Task: estimate the DFT-r2SCAN result for Ir2CaBaN2 (P-4m2, No. 115).
Answer: G 55.7 GPa, Young's modulus E 145 GPa, negative ratio of transverse to axial strain 0.30, density 8.81 g/cm3, K 107 GPa and A^U 3.4

Task: estimate the DFT-r2SCAN result for Pd9CoMn2 (P4/mmm, No. 123).
Answer: G 58.9 GPa, Young's modulus E 158 GPa, negative ratio of transverse to axial strain 0.34, density 10.6 g/cm3, K 167 GPa and A^U 1.3

Q: What does DFT-r2SCAN give for Ba2PdAl3 (P63/mmc)?
A: The G is 22.4 GPa, the Young's modulus E is 56.3 GPa, the negative ratio of transverse to axial strain is 0.26, the density is 5.01 g/cm3, the K is 34.7 GPa and the A^U is 0.99.

Task: estimate the DFT-r2SCAN result for Ca2AlGeP (P21/m).
Answer: G 29.3 GPa, Young's modulus E 74.5 GPa, negative ratio of transverse to axial strain 0.27, density 2.95 g/cm3, K 53.7 GPa and A^U 0.94

Q: What does DFT-r2SCAN give for Zn2Mn4CN (P-3m1, No. 164)?
A: The G is 90.3 GPa, the Young's modulus E is 214 GPa, the negative ratio of transverse to axial strain is 0.19, the density is 6.75 g/cm3, the K is 115 GPa and the A^U is 0.03.

Q: What does DFT-r2SCAN give for cadmium uranate (R-3m, No. 166)?
A: The G is 49.9 GPa, the Young's modulus E is 136 GPa, the negative ratio of transverse to axial strain is 0.37, the density is 9.12 g/cm3, the K is 169 GPa and the A^U is 1.2.

Task: estimate the DFT-r2SCAN result for RuMnAs4 (P2/m, No. 10).
Answer: G 81.2 GPa, Young's modulus E 191 GPa, negative ratio of transverse to axial strain 0.18, density 7.33 g/cm3, K 94.7 GPa and A^U 0.75

Q: What does DFT-r2SCAN give for Cu3Al (I4/mmm)?
A: The G is 42.1 GPa, the Young's modulus E is 116 GPa, the negative ratio of transverse to axial strain is 0.37, the density is 7.50 g/cm3, the K is 151 GPa and the A^U is 11.
As measured, Cu3Al (bcc, Im-3m) has a Young's modulus of 81.4 GPa (polycrystal, 873 K).

Task: estimate the r2SCAN+rVV10 result for C10H7Cu3I2N2S (C2/m).
Answer: G 8.3 GPa, Young's modulus E 21.7 GPa, negative ratio of transverse to axial strain 0.31, density 3.21 g/cm3, K 16.1 GPa and A^U 6.7

Task: estimate the r2SCAN+rVV10 result for Bi2Sn6Ru (P-62m, No. 189).
Answer: G 13.6 GPa, Young's modulus E 37.9 GPa, negative ratio of transverse to axial strain 0.40, density 8.63 g/cm3, K 60.5 GPa and A^U 0.62

Task: estimate the DFT-r2SCAN result for Fe2Y2C3 (C2/m, No. 12).
Answer: G 66.2 GPa, Young's modulus E 170 GPa, negative ratio of transverse to axial strain 0.29, density 5.86 g/cm3, K 129 GPa and A^U 0.94

Q: What does DFT-r2SCAN give for Rh4NiW3 (I4/mmm, No. 139)?
A: The G is 141 GPa, the Young's modulus E is 365 GPa, the negative ratio of transverse to axial strain is 0.30, the density is 15.1 g/cm3, the K is 303 GPa and the A^U is 0.73.